Within the study of doping limits (r²SCAN+rVV10, against HSE06's band edges), orthorhombic InO4P (Imma, #74) is found to have a p-type doping limit relative to the valence band maximum of 1.27 eV. monoclinic Tl4Sr3O5 (thallium strontium oxide) (P2_1/m, #11) was studied in the study of doping limits (r²SCAN+rVV10, against HSE06's band edges), where its p-type doping limit relative to the valence band maximum equals 0.57 eV, its n-type Fermi-level pinning position below the conduction band edge equals 0.68 eV and its min(n-type doping limit below CBM, p-type doping limit above VBM) equals 0.57 eV. Within the study of doping limits (r²SCAN+rVV10, against HSE06's band edges), orthorhombic La2SeTe4Ti (Pnma, #62) is found to have a p-type doping limit relative to the valence band maximum of -0.28 eV and an n-type Fermi-level pinning position below the conduction band edge of 0.04 eV. orthorhombic CdS2 (cadmium sulfide) (Pnnm, #58) was studied in the study of doping limits (r²SCAN+rVV10, against HSE06's band edges), where its p-type doping limit relative to the valence band maximum equals -0.74 eV and its n-type Fermi-level pinning position below the conduction band edge equals 0.68 eV. Within the study of doping limits (r²SCAN+rVV10, against HSE06's band edges), orthorhombic La2Se3 (lanthanum selenide) (Pnma, #62) is found to have a p-type doping limit relative to the valence band maximum of -0.10 eV and an n-type Fermi-level pinning position below the conduction band edge of -1.34 eV. Within the study of doping limits (r²SCAN, against HSE06's band edges), TlGa2AlAs4 (I-4) is found to have a p-type doping limit relative to the valence band maximum of -0.12 eV and an n-type Fermi-level pinning position below the conduction band edge of -0.47 eV. Within the study of doping limits (r²SCAN, against HSE06's band edges), trigonal Ba6HfSn5O18 (barium hafnium tin oxide) (P-3m1, #164) is found to have a p-type doping limit relative to the valence band maximum of 0.81 eV and an n-type Fermi-level pinning position below the conduction band edge of -1.07 eV. Within the study of doping limits (r²SCAN+rVV10, against HSE06's band edges), orthorhombic CaTbAlTe4 (calcium terbium aluminum telluride) (Pnma, #62) is found to have a p-type doping limit relative to the valence band maximum of 0.83 eV, an n-type Fermi-level pinning position below the conduction band edge of 0.65 eV and a min(n-type doping limit below CBM, p-type doping limit above VBM) of 0.65 eV.